Calculated properties

PET-OMat-S (machine-learned potential) predicts that neutral Cr(Ti) in AgCrTiS₄ (space group P2/m) (relative to the pure elements, supercell of 28 atoms) has a defect formation enthalpy ΔH_f of 2.1 eV.
PBEsol predicts that Hf₆ZrTiN₂ (space group Fm3̄m) has a ΔE_f of -0.8 eV atom⁻¹.
PBEsol predicts that a Cs₂NpBr₆(111) slab (space group Fm3̄m) (6.3 Å thick) (remark: doubtful: the run may have ended in a false, metastable or unconverged electronic or spin state) has an ionization potential (IP) of 4.9 eV.
r2SCAN+rVV10 gives LiAg₃Ru₂O₆ (space group C2/m) a near-Fermi-level density of states (DOS, window half-width ≈ 0.4 eV) of 0.223 states/eV per atom, a spin polarization near E_F of -98.79 % and a largest single-site spin moment (m_max) of 1.317 Bohr magnetons.